Q: What does r2SCAN+U give for MgMo2O5 (space group Cmcm)?
A: The average Mg Bader charge is 1.77 e, the average Mo Bader charge is 2.34 e and the average O Bader charge is -1.29 e.

Task: estimate the r²SCAN result for SrCaPt10 (space group Pmmm).
Answer: average Sr Bader charge 1.48 e, average Ca Bader charge 1.51 e and average Pt Bader charge -0.30 e

Task: estimate the r²SCAN result for CaAg2Ga3 (space group C2/m).
Answer: average Ca Bader charge 1.39 e, average Ag Bader charge -0.53 e and average Ga Bader charge -0.11 e

Q: What does r²SCAN give for Y4InSi3 (space group Pmm2)?
A: The average Y Bader charge is 1.53 e, the average In Bader charge is -1.37 e and the average Si Bader charge is -1.59 e.

Q: What does r²SCAN give for Ca2AgGe (space group P4/mmm)?
A: The average Ca Bader charge is 1.34 e, the average Ag Bader charge is -1.14 e and the average Ge Bader charge is -1.54 e.

Task: estimate the r²SCAN result for ZrO(SO4) (space group Pnma).
Answer: average Zr Bader charge 2.76 e, average S Bader charge 4.18 e and average O Bader charge -1.39 e

Task: estimate the r²SCAN result for KAlWO5 (space group C2/c).
Answer: average K Bader charge 0.85 e, average Al Bader charge 2.57 e, average W Bader charge 3.22 e and average O Bader charge -1.33 e

Q: What does r2SCAN+rVV10 give for C12H22Se2Si2 (space group P-1)?
A: The average Si Bader charge is 2.81 e, the average C Bader charge is -0.45 e, the average H Bader charge is 0.04 e and the average Se Bader charge is -0.51 e.

Q: What does r2SCAN+U give for MnPtCr2O8 (space group Cmmm)?
A: The average Mn Bader charge is 2.05 e, the average Pt Bader charge is 1.83 e, the average Cr Bader charge is 2.05 e and the average O Bader charge is -1.00 e.

Task: estimate the r²SCAN result for Hf9InSn2 (space group P4/mmm).
Answer: average Hf Bader charge 0.48 e, average In Bader charge -1.31 e and average Sn Bader charge -1.52 e

Task: estimate the r2SCAN+U result for BaSr2CoF8 (space group P2/m).
Answer: average Ba Bader charge 1.70 e, average Sr Bader charge 1.72 e, average Co Bader charge 1.56 e and average F Bader charge -0.84 e

Task: estimate the r²SCAN result for YAg5S4 (space group Immm).
Answer: average Ag Bader charge 0.41 e, average Y Bader charge 2.04 e and average S Bader charge -1.02 e

Q: What does r2SCAN+U give for Rb4CuPu3O12 (space group P1)?
A: The average Rb Bader charge is 0.86 e, the average Cu Bader charge is 0.79 e, the average Pu Bader charge is 2.70 e and the average O Bader charge is -1.03 e.

Task: estimate the r2SCAN+rVV10 result for Ca3Se2S (space group Immm).
Answer: average Ca Bader charge 1.50 e, average Se Bader charge -1.49 e and average S Bader charge -1.53 e

Task: estimate the r2SCAN+U result for K2Na4Co2O5 (space group P4_2/mnm).
Answer: average K Bader charge 0.79 e, average Na Bader charge 0.86 e, average Co Bader charge 0.99 e and average O Bader charge -1.40 e

Q: What does r²SCAN give for Ba2Au2Zn15 (space group R-3m)?
A: The average Ba Bader charge is 1.14 e, the average Au Bader charge is -0.76 e and the average Zn Bader charge is -0.05 e.

Q: What does r²SCAN give for Mg5Rh6P (space group Immm)?
A: The average Mg Bader charge is 1.59 e, the average Rh Bader charge is -1.29 e and the average P Bader charge is -0.17 e.

Q: What does r²SCAN give for Fe3Pt12Cu (space group P4/mmm)?
A: The average Fe Bader charge is 1.06 e, the average Pt Bader charge is -0.30 e and the average Cu Bader charge is 0.48 e.

Q: What does r²SCAN give for MnPd4Al (space group Cmmm)?
A: The average Mn Bader charge is 0.90 e, the average Pd Bader charge is -0.69 e and the average Al Bader charge is 1.87 e.

Q: What does r²SCAN give for CaNiGeSi2 (space group I4mm)?
A: The average Ca Bader charge is 1.39 e, the average Ni Bader charge is -0.83 e, the average Ge Bader charge is -0.64 e and the average Si Bader charge is 0.05 e.

Task: estimate the r2SCAN+rVV10 result for ZrTe2Br5 (space group C2/m).
Answer: average Zr Bader charge 2.25 e, average Te Bader charge 0.34 e and average Br Bader charge -0.59 e

Q: What does r²SCAN give for ZrCo4Zn8 (space group I4/mmm)?
A: The average Zr Bader charge is 1.59 e, the average Co Bader charge is -0.30 e and the average Zn Bader charge is -0.05 e.

Q: What does r²SCAN give for Ba3Ga3Ge2 (space group Cmcm)?
A: The average Ba Bader charge is 1.18 e, the average Ga Bader charge is -0.47 e and the average Ge Bader charge is -1.07 e.

Q: What does r²SCAN give for Hf2CoRhAs2 (space group Pm)?
A: The average Hf Bader charge is 1.69 e, the average Co Bader charge is -0.72 e, the average Rh Bader charge is -1.07 e and the average As Bader charge is -0.80 e.